NbPd3Zn2 (P4/mmm) by GGA-PBEsol -> formation enthalpy -0.50 eV atom⁻¹
Na₂NiH₄ (I4/mmm, no. 139) by GGA-PBEsol -> formation enthalpy -0.22 eV atom⁻¹
ZrTaTi₂Si₄ (Pmmm, no. 47) by PET-OMat-S (machine-learned potential) -> formation enthalpy -0.45 eV atom⁻¹
V₄C₂GaSn (P6̄m2, no. 187) by GGA-PBEsol -> formation enthalpy -0.50 eV atom⁻¹
Mg3Cu3P4 (P-43m) by DFT-LDA -> formation enthalpy -0.23 eV atom⁻¹
Zr₂O (P3̄m1, no. 164) by WC -> formation enthalpy -1.86 eV atom⁻¹
Au₈Li (I4/mmm, no. 139) by GGA-PBEsol -> formation enthalpy -0.16 eV atom⁻¹
Ru₂PtNiSi₄ (Amm2, no. 38) by PET-OMat-S (machine-learned potential) -> formation enthalpy -0.50 eV atom⁻¹
Ni3AgPb2Bi (Cm) by MACE-MPA-0 (machine-learned potential) -> formation enthalpy 0.12 eV atom⁻¹
RbMgAs (P4/nmm, no. 129) by PET-OMAD-S (machine-learned potential) -> formation enthalpy -0.67 eV atom⁻¹
AgYF₄ (P4/mmm, no. 123) by GGA-PBEsol -> formation enthalpy -3.02 eV atom⁻¹
Ti₄GeSe₁₀ (P3̄m1, no. 164) by HSE06+D3(BJ) (remark: doubtful: it includes the strain energy of another functional's geometry) -> formation enthalpy -1.05 eV atom⁻¹
In₂Ga₂Sn₃ (P1̄, no. 2) by PET-MAD-S 1.6 (machine-learned potential) (remark: doubtful: it relaxed to a cell whose proportions differ from the given one's by over 8%) -> formation enthalpy 0.12 eV atom⁻¹
Cu2Li2MoO4 (C2/m) by HSE (remark: doubtful: it includes the strain energy of another functional's geometry) -> formation enthalpy -1.20 eV atom⁻¹
CrCo5 (P-62m) by RPA@PBEsol (remark: doubtful: it includes the strain energy of another functional's geometry) -> formation enthalpy 0.04 eV atom⁻¹
Ni₇Ag₂ (P6̄2m, no. 189) by MACE-MPA-0 (machine-learned potential) -> formation enthalpy 0.26 eV atom⁻¹